When MgTa2O6 (P-421m) is calculated with SevenNet-0 (machine-learned potential), the elastic Debye temperature is 473.3 K.
When kesterite-type SnZnCu₂S₄ ((001) plane strained biaxially by +1.6%, remaining dimensions unchanged) is calculated with PET-OMat-S (machine-learned potential), the energy relative to the unstrained cell is 4.591 meV/atom and the mean in-plane stress, positive in tension is 2.172 GPa.
When γ′-Fe₄C (spin-restricted) is calculated with DFT-LDA (remark: doubtful: it includes the strain energy of another functional's geometry), the energy relative to the ferromagnetic start is 88.92 meV per Fe atom.
When Ni₆Eu₃Li₂ (#229) is calculated with PBE+U, the net magnetic moment is 1.95 μB/atom.
When Zr₂LaKO₆ (#38) is calculated with DFT (PBE), the hole mass (harmonic mean over directions) is 1.458 m_e.
When beta-CdH₂O₂ (uniaxial [11-20] strain of +4.5%) is calculated with DFT-LDA, the computed smallest direct gap is 1.879 eV.
We ran DFT-LDA on NiCoGeSi (#4) ((100) plane strained biaxially by -1%) and found that its volume is 11.2 Å³/atom.
When ScZr₃N (#221) (P = 1.5 GPa) is calculated with DFT (PBEsol), the volume is 18.1 Å³/atom.
We ran rigid-ion Morse (force field) on Zn₅MgO₆ (#8) and found that its bulk modulus is 145 GPa.
We ran DFT (r2SCAN) on In₂GaBSb₄ (#6) and found that its volume is 29.0 Å³/atom.
When VCrO₄ (#65) (input structure in space group P2/m) is calculated with MACE-MPA-0 (machine-learned potential), the energy relative to the Cmmm structure is 0.00 meV/atom.
We ran DFT (PBEsol) on a 2D slab of W₃MoSe₈ (constrained to the MoW₃S₈ lattice) and found that its hole mass (harmonic mean over directions) is 0.570 m_e.
When TiWO₄ (#65) is calculated with DFT (PBE), the lattice constant a is 6.682 Å, the lattice constant b is 6.920 Å, the lattice constant c is 2.872 Å, the density is 7.395 g/cm³, the mean distance to the nearest neighbour is 1.991 Å and the shortest distance from O to its first shell of neighbours is 1.969 Å.
We ran GFN1-xTB (tight binding) on In5Al2N7 (C2) and found that its volume is 15.8 Å³/atom.
We ran DFT (r2SCAN) on Si5C3Ge2 (Imm2) and found that its density of states within about 0.2 eV of the Fermi level is 0.164 states/eV per atom.
When LaRh3B (Pm-3m) (+2.25% uniaxial strain along [001], other dimensions held) is calculated with MACE-MPA-0 (machine-learned potential), the energy relative to the unstrained cell is 5.820 meV/atom and the uniaxial stress, positive in tension is 5.121 GPa.